First-principles data

Crystal	Space group	Case	Functional	Remark	Result
GaAs	F-43m	Mn on Ga's site at the As core of the perfect 60° dislocation, Burgers vector 1/2⟨110⟩, line along ⟨110⟩, glide plane (111), core structure: glide set, with a 5/7 ring and a single period, one defect per 16.0 Å of line	HSE06 on r2SCAN geometries	the same calculation in r2SCAN missed its lab check in Si; includes the potential of a charged line, which depends on the cell	binding energy to the dislocation (positive if they attract, Fermi level 0.17 eV above the valence band) 1.19 eV; binding energy to the dislocation (positive if they attract, Fermi level 1.08 eV above the valence band) 0.61 eV
In-Ga-Zn oxide (amorphous, 2:1:3 metal atomic ratio)	-	O atom (bonded to 3 In and 1 Zn; to 3 In without the defect; 2.98 Å from the defect) at an O vacancy (charge +2; the missing O was bonded to 3 In and 1 Zn; nearest metals Zn at 2.1 Å, In at 2.2 Å, In at 2.4 Å, In at 2.6 Å and In at 3.5 Å)	DFT-r2SCAN	such values missed their lab check; a learned potential made the glass; includes a lasting rearrangement of the glass	quadrupole coupling C_Q of ¹⁷O 6.39 MHz; field-gradient asymmetry η 0.57
polar orthorhombic (Pca21) Hf0.5Zr0.5O2 with Y on 3.12% of the cation sites and H on 1.56% of the anion sites	-	stress-free, one quasi-random Zr16Hf15YO63H cell, uniform polarization reversal with the polar and spacer layers swapping roles	DFT-r2SCAN	the same calculation in r2SCAN+rVV10 missed its lab check; another path to the same state is lower; real films switch at far lower fields	intrinsic coercive field from the path's steepest slope (forward) 14.2 MV/cm; intrinsic coercive field from the path's steepest slope (backward) 12.4 MV/cm
adsorbate-free Mo(110)	-	C atom (bonded to 3 H and Si; one of 3 alike) of intact adsorbed SiMe3(OH), coverage 0.89 per nm²	RPBE ΔSCF on r2SCAN+rVV10 geometries	not checked against measurements	core-level C 1s binding-energy shift (relative to C bonded to 3 H and Si in gaseous SiMe3(OH), after adding the adsorbate-free surface's work function) -0.95 eV
the gas-phase oxidative addition Mo(CO)5 + H2S → MoH(SH)(CO)5	-	-	transition-state theory with Eckart tunneling on PW6B95-D3(BJ)//ωB97X-D3(BJ)	the same calculation in ωB97M-V missed its lab check on rates; overstated, as the saddle lies below the reactants; may be far slower at low pressure	log10 of the rate constant in cm³ molecule⁻¹ s⁻¹ (100 °C, high-pressure limit) -14.1; log10 of the rate constant in cm³ molecule⁻¹ s⁻¹ (200 °C, high-pressure limit) -13.9; log10 of the rate constant in cm³ molecule⁻¹ s⁻¹ (300 °C, high-pressure limit) -13.6; log10 of the rate constant in cm³ molecule⁻¹ s⁻¹ (400 °C, high-pressure limit) -13.5
gas-phase ion-pair formation e⁻ + TePhCl → TePh⁺ + Cl⁻ + e⁻	-	-	CCSD(T)//ωB97X-D3(BJ)	not checked against measurements	thermochemical threshold energy at 0 K 7.00 eV
baddeleyite-type hafnium dioxide	-	Nb_Hf-Zr_Hf complex, charge 0, spin 1/2, about C1 symmetry, nucleus: Nb with 7 O at 2.00 to 2.26 Å, part of the defect and with the most spin	PBEsol on HSE06 geometries	not checked against measurements	quadrupole coupling eQVzz/h of ⁹³Nb 104 MHz
solid Zr2(NMe2)8	-	molecular crystal, space group C2/c, 2 formula units per primitive cell, hypothetical packing copied from the Hf analogue	r2SCAN+rVV10//rev-vdW-DF2	the same calculation in rev-vdW-DF2 missed its lab check on differences between like compounds; melting and decomposition are ignored; a very soft mode may overstate the entropy and pressure	log10 of the vapor pressure in Pa (25 °C) 0.2